NaInSe<sub>2</sub>(10-14) covered by Au(100) by r2SCAN+rVV10 → minimum distance across the interface d<sub>min</sub> 2.77 Å, interface dipole 1.03 eV
In<sub>6</sub>WO<sub>12</sub>(0001) covered by Pt(111) by r2SCAN+rVV10 → minimum distance across the interface d<sub>min</sub> 2.02 Å, interface dipole 0.521 eV
BaTe(100) covered by Nb<sub>5</sub>Si<sub>3</sub>(110), lattice match 2 by r2SCAN+rVV10 → minimum distance across the interface d<sub>min</sub> 2.85 Å, interface dipole 1.46 eV
Pm-3m NbRh3(100) on Fm-3m PbTe(110), fit 3 by r2SCAN+rVV10 → minimum distance across the interface d<sub>min</sub> 2.57 Å, interface dipole 0.456 eV
Ho<sub>2</sub>O<sub>2</sub>Se(0001) covered by TiRu(111) by r2SCAN+rVV10 → minimum distance across the interface d<sub>min</sub> 2.15 Å, interface dipole 1.09 eV
I41/amd YSi2(001) on P-4m2 InGaAs2(100) [zincblende (110)] by r2SCAN+rVV10 → minimum distance across the interface d<sub>min</sub> 2.38 Å, interface dipole -0.232 eV
6H SiC(0001)B covered by CaSnF<sub>6</sub>(01-12) by r2SCAN+rVV10 → minimum distance across the interface d<sub>min</sub> 1.81 Å
Im-3m W(111) on Fm-3m CaF2(111) by r2SCAN+rVV10 → minimum distance across the interface d<sub>min</sub> 2.18 Å, interface dipole 0.793 eV
AlN(10-10) covered by MoSi<sub>2</sub>(001) by r2SCAN+rVV10 → minimum distance across the interface d<sub>min</sub> 1.82 Å, interface dipole 1.04 eV
Pm-3m TmIn3(100) on Fm-3m CaO(100) by r2SCAN+rVV10 → minimum distance across the interface d<sub>min</sub> 2.16 Å, interface dipole 2.48 eV
Cu<sub>3</sub>NbSe<sub>4</sub>(100) covered by RbF(100) by r2SCAN+rVV10 → minimum distance across the interface d<sub>min</sub> 1.89 Å
ZnSb(001) covered by Ti<sub>5</sub>Si<sub>3</sub>(0001) by r2SCAN+rVV10 → minimum distance across the interface d<sub>min</sub> 2.43 Å, interface dipole -1.50 eV
Gd<sub>2</sub>O<sub>3</sub>(110) covered by Ba<sub>2</sub>Nb<sub>5</sub>O<sub>9</sub>(001) by r2SCAN+rVV10 → minimum distance across the interface d<sub>min</sub> 2.02 Å, interface dipole 1.12 eV
SrHfO<sub>3</sub>(001) covered by Al(110), lattice match 3 by r2SCAN+rVV10 → minimum distance across the interface d<sub>min</sub> 1.77 Å, interface dipole 1.18 eV
tetragonal BaTiO<sub>3</sub>(100) covered by YPd<sub>3</sub>(100) by r2SCAN+rVV10 → minimum distance across the interface d<sub>min</sub> 2.57 Å, interface dipole -0.487 eV
P4/mmm FePd(001) on Fm-3m SrO(100) by r2SCAN+rVV10 → minimum distance across the interface d<sub>min</sub> 2.11 Å, interface dipole 3.72 eV
zinc-blende BN(100) covered by cubic C(110), lattice match 2 by r2SCAN+rVV10 → minimum distance across the interface d<sub>min</sub> 1.41 Å
Li<sub>2</sub>Te(111) covered by CuS<sub>2</sub>(100) by r2SCAN+rVV10 → minimum distance across the interface d<sub>min</sub> 2.45 Å, interface dipole 0.731 eV
BP(111)A covered by Ta<sub>2</sub>C(0001), lattice match 3 by r2SCAN+rVV10 → minimum distance across the interface d<sub>min</sub> 2.45 Å, interface dipole 1.52 eV
SnF<sub>4</sub>(001) covered by PtCoO<sub>2</sub>(0001) by r2SCAN+rVV10 → minimum distance across the interface d<sub>min</sub> 2.02 Å, interface dipole -2.14 eV
hexagonal CdSe(10-10) covered by Bi(01-12) by r2SCAN+rVV10 → minimum distance across the interface d<sub>min</sub> 3.13 Å, interface dipole -0.843 eV
cubic ZnS(110) covered by Zr<sub>5</sub>Te<sub>4</sub>(100) by r2SCAN+rVV10 → minimum distance across the interface d<sub>min</sub> 2.65 Å, interface dipole -0.118 eV
SrTe(100) covered by TaN(10-11) [P-62m] by r2SCAN+rVV10 → minimum distance across the interface d<sub>min</sub> 2.50 Å, interface dipole 0.898 eV
GeSe(100) covered by Au(111) by r2SCAN+rVV10 → minimum distance across the interface d<sub>min</sub> 2.60 Å, interface dipole 0.683 eV